Computed values

According to LAK on r2SCAN geometries, an O atom (neighbours Ga at 1.82 Å (which has 3 O), Zn at 1.98 Å (4 O), In at 2.11 Å (5 O); 3.37 Å from the defect) at an O vacancy (charge +1; the missing O was bonded to 1 In, 1 Ga and 1 Zn; nearest metals Ga at 1.9 Å, Zn at 2.3 Å, In at 2.6 Å, Zn at 3.0 Å and In at 3.5 Å) in amorphous multicomponent oxide with In, Ga and Zn cations in a mole ratio of 4:2:3 (remark: not checked against measurements; a learned potential made the glass; it may ionize in a larger cell; this form is never the stable one in HSE06) has a contact hyperfine parameter for O-17 of -47.9 MHz, a ¹⁷O hyperfine coupling Axx (smallest-magnitude principal value) of -36.0 MHz, a ¹⁷O HFC tensor principal value of intermediate magnitude of -36.5 MHz and a largest-magnitude principal value of the ¹⁷O hyperfine tensor of -71.3 MHz. According to HSE06 on r2SCAN geometries, an O atom (neighbours Ga at 1.90 Å (which has 3 O), Zn at 1.95 Å (4 O), Zn at 2.02 Å (4 O), Zn at 2.04 Å (4 O); 2.84 Å from the defect) at an O vacancy (charge +1; the missing O was bonded to 1 Ga and 3 Zn; nearest metals Ga at 1.8 Å, Zn at 2.1 Å, Zn at 2.9 Å, Zn at 3.1 Å and Ga at 3.3 Å) in amorphous InGaZnO4 (cooled at 3 K/ps) (remark: not checked against measurements; a learned potential made the glass; it may ionize in a larger cell; this form is never the stable one in HSE06) has a contact hyperfine parameter for O-17 of -69.7 MHz, a ¹⁷O hyperfine coupling Axx (smallest-magnitude principal value) of -57.5 MHz, a ¹⁷O HFC tensor principal value of intermediate magnitude of -57.8 MHz and a largest-magnitude principal value of the ¹⁷O hyperfine tensor of -93.8 MHz. At the HSE06 on r2SCAN geometries level, an O atom (neighbours Ga at 1.85 Å (which has 4 O), Zn at 1.90 Å (3 O), Zn at 1.98 Å (4 O); 3.45 Å from the defect) at an O vacancy holding one H (charge 0; as H on metal; the missing O was bonded to 4 Zn; nearest metals Zn at 1.9 Å, Zn at 1.9 Å, Zn at 1.9 Å, Zn at 2.7 Å and Zn at 2.9 Å) in amorphous gallium-zinc oxide (1:5 Ga:Zn) (remark: not checked against measurements; a learned potential made the glass; it may ionize in a larger cell; this form is never the stable one in HSE06) shows a contact hyperfine parameter for O-17 of -60.6 MHz, a ¹⁷O hyperfine coupling Axx (smallest-magnitude principal value) of -47.8 MHz, a ¹⁷O HFC tensor principal value of intermediate magnitude of -48.3 MHz and a largest-magnitude principal value of the ¹⁷O hyperfine tensor of -85.8 MHz. According to HSE06 on r2SCAN geometries, an O atom (neighbours Zn at 1.90 Å (which has 4 O), In at 2.15 Å (5 O), In at 2.16 Å (6 O); 5.32 Å from the defect) at an O vacancy holding one H (charge 0; as H on metal; the missing O was bonded to 1 In and 2 Ga; nearest metals Ga at 1.9 Å, Ga at 1.9 Å, Zn at 3.0 Å, Ga at 3.1 Å and Ga at 3.2 Å) in amorphous In-Ga-Zn oxide (In:Ga:Zn = 1:2:1) (remark: not checked against measurements; a learned potential made the glass; this form is never the stable one in HSE06) has a contact hyperfine parameter for O-17 of -71.4 MHz, a ¹⁷O hyperfine coupling Axx (smallest-magnitude principal value) of -61.3 MHz, a ¹⁷O HFC tensor principal value of intermediate magnitude of -62.0 MHz and a largest-magnitude principal value of the ¹⁷O hyperfine tensor of -90.9 MHz. At the LAK on r2SCAN geometries level, an O atom (neighbours Zn at 1.97 Å (which has 4 O), In at 2.12 Å (6 O), In at 2.20 Å (4 O), In at 2.39 Å (6 O); 3.05 Å from the defect) at an O vacancy (charge +1; the missing O was bonded to 2 In and 1 Zn; nearest metals In at 1.6 Å, Zn at 2.1 Å, In at 2.5 Å, In at 2.6 Å and Zn at 2.7 Å) in amorphous In-Zn oxide (In:Zn = 5:1) (remark: not checked against measurements; a learned potential made the glass; it may ionize in a larger cell; this form is never the stable one in HSE06) shows a contact hyperfine parameter for O-17 of -60.6 MHz, a ¹⁷O hyperfine coupling Axx (smallest-magnitude principal value) of -47.8 MHz, a ¹⁷O HFC tensor principal value of intermediate magnitude of -48.1 MHz and a largest-magnitude principal value of the ¹⁷O hyperfine tensor of -85.7 MHz. According to HSE06 on r2SCAN geometries, an O atom (neighbours Ga at 1.86 Å (which has 4 O), In at 2.16 Å (5 O), In at 2.23 Å (6 O), In at 2.33 Å (6 O); 2.77 Å from the defect) at an O vacancy (charge +1; the missing O was bonded to 2 In, 1 Ga and 1 Zn; nearest metals Ga at 1.8 Å, In at 2.3 Å, In at 2.4 Å, Zn at 2.5 Å and Ga at 3.2 Å) in amorphous In-Ga-Zn oxide (In:Ga:Zn = 2:1:3) (remark: not checked against measurements; a learned potential made the glass; it may ionize in a larger cell; this form is never the stable one in HSE06) has a contact hyperfine parameter for O-17 of -61.2 MHz, a ¹⁷O hyperfine coupling Axx (smallest-magnitude principal value) of -53.6 MHz, a ¹⁷O HFC tensor principal value of intermediate magnitude of -53.8 MHz and a largest-magnitude principal value of the ¹⁷O hyperfine tensor of -76.1 MHz. According to r²SCAN, an O atom (neighbours Zn at 1.96 Å (which has 4 O), Zn at 2.01 Å (4 O), Zn at 2.12 Å (5 O), In at 2.21 Å (6 O); H at 2.19 Å; 2.19 Å from the defect) at interstitial H (charge 0; as H on metal; nearest metals Zn at 1.9 Å, Zn at 2.2 Å, Zn at 2.7 Å, Zn at 2.7 Å and Zn at 2.9 Å) in amorphous indium-zinc oxide (1:3 In:Zn) (remark: a learned potential made the glass; this form is never the stable one in HSE06) has a contact hyperfine parameter for O-17 of -61.0 MHz, a ¹⁷O hyperfine coupling Axx (smallest-magnitude principal value) of -36.0 MHz, a ¹⁷O HFC tensor principal value of intermediate magnitude of -36.0 MHz and a largest-magnitude principal value of the ¹⁷O hyperfine tensor of -111 MHz. According to LAK on r2SCAN geometries, an O atom (neighbours Ga at 1.85 Å (which has 4 O), Ga at 1.86 Å (3 O), In at 2.14 Å (5 O); 3.01 Å from the defect) at an O vacancy (charge +1; the missing O was bonded to 1 In and 2 Ga; nearest metals Ga at 2.1 Å, Ga at 2.5 Å, In at 2.6 Å, In at 3.3 Å and Ga at 3.3 Å) in amorphous In-Ga oxide (In:Ga = 2:1) (remark: not checked against measurements; a learned potential made the glass; it may ionize in a larger cell; this form is never the stable one in HSE06) has a contact hyperfine parameter for O-17 of -74.1 MHz, a ¹⁷O hyperfine coupling Axx (smallest-magnitude principal value) of -67.7 MHz, a ¹⁷O HFC tensor principal value of intermediate magnitude of -67.9 MHz and a largest-magnitude principal value of the ¹⁷O hyperfine tensor of -86.8 MHz. At the r²SCAN level, an O atom (neighbours Zn at 1.93 Å (which has 4 O), Zn at 1.94 Å (4 O), In at 2.17 Å (5 O), In at 2.44 Å (6 O); 2.37 Å from the defect) at interstitial H (charge 0; as H on metal; nearest metals Zn at 1.8 Å, Zn at 1.8 Å, In at 2.1 Å, Zn at 2.9 Å and In at 3.5 Å) in amorphous multicomponent oxide with In, Ga and Zn cations in a mole ratio of 5:1:6 (remark: a learned potential made the glass; the structure isn't a minimum in HSE06; this form is never the stable one in HSE06) shows a contact hyperfine parameter for O-17 of -27.5 MHz, a ¹⁷O hyperfine coupling Axx (smallest-magnitude principal value) of -4.3 MHz, a ¹⁷O HFC tensor principal value of intermediate magnitude of -4.5 MHz and a largest-magnitude principal value of the ¹⁷O hyperfine tensor of -73.6 MHz. According to HSE06 on r2SCAN geometries, an O atom (neighbours Ga at 1.85 Å (which has 3 O), Zn at 1.91 Å (5 O), Ga at 2.15 Å (5 O), In at 2.28 Å (6 O); 3.18 Å from the defect) at an O vacancy holding one H (charge 0; as H on metal; the missing O was bonded to 2 Ga and 1 Zn; nearest metals Ga at 1.8 Å, Ga at 1.9 Å, Zn at 2.6 Å, Ga at 3.5 Å and Zn at 3.6 Å) in amorphous In-Ga-Zn oxide (In:Ga:Zn = 1:3:2) (remark: not checked against measurements; a learned potential made the glass; this form is never the stable one in HSE06) has a contact hyperfine parameter for O-17 of -49.1 MHz, a ¹⁷O hyperfine coupling Axx (smallest-magnitude principal value) of -38.9 MHz, a ¹⁷O HFC tensor principal value of intermediate magnitude of -39.4 MHz and a largest-magnitude principal value of the ¹⁷O hyperfine tensor of -69.0 MHz. At the HSE06 on r2SCAN geometries level, an O atom (neighbours Ga at 1.92 Å (which has 3 O), Zn at 1.95 Å (4 O), Zn at 2.09 Å (4 O), Zn at 2.11 Å (4 O); 2.79 Å from the defect) at an O vacancy (charge +1; the missing O was bonded to 1 In, 2 Ga and 1 Zn; nearest metals Ga at 1.7 Å, Zn at 2.2 Å, In at 2.6 Å, Ga at 2.8 Å and Ga at 3.1 Å) in amorphous multicomponent oxide with In, Ga and Zn cations in a mole ratio of 1:3:6 (remark: not checked against measurements; a learned potential made the glass; this form is never the stable one in HSE06) shows a contact hyperfine parameter for O-17 of -91.0 MHz, a ¹⁷O hyperfine coupling Axx (smallest-magnitude principal value) of -80.0 MHz, a ¹⁷O HFC tensor principal value of intermediate magnitude of -80.0 MHz and a largest-magnitude principal value of the ¹⁷O hyperfine tensor of -114 MHz. At the HSE06 on r2SCAN geometries level, an O atom (neighbours Ga at 1.84 Å (which has 5 O), Ga at 2.09 Å (4 O), Ga at 2.21 Å (6 O), In at 2.27 Å (5 O); 2.27 Å from the defect) at an O vacancy (charge +1; the missing O was bonded to 3 Ga; nearest metals Ga at 1.8 Å, Ga at 2.0 Å, Ga at 2.2 Å, Ga at 3.1 Å and Zn at 3.1 Å) in amorphous multicomponent oxide with In, Ga and Zn cations in a mole ratio of 1:4:1 (remark: not checked against measurements; a learned potential made the glass; it may ionize in a larger cell; this form is never the stable one in HSE06) shows a contact hyperfine parameter for O-17 of -101 MHz, a ¹⁷O hyperfine coupling Axx (smallest-magnitude principal value) of -88.0 MHz, a ¹⁷O HFC tensor principal value of intermediate magnitude of -88.0 MHz and a largest-magnitude principal value of the ¹⁷O hyperfine tensor of -125 MHz.